{"compound": "am-InGaZnO4", "system": "Zn atom (bonded to 4 O; 3.27 Å from the defect) at an O vacancy holding two H (charge 0; as two H on metals; the missing O was bonded to 2 Ga and 1 Zn; nearest metals Ga at 1.9 Å, Zn at 2.1 Å, Ga at 2.5 Å, Ga at 3.1 Å and Zn at 3.4 Å)", "method": "r2SCAN", "remark": "such values missed their lab check; a learned potential made the glass", "⁶⁷Zn quadrupole coupling C_Q (eQV_zz/h) [MHz]": 25.3, "quadrupolar asymmetry": 0.30}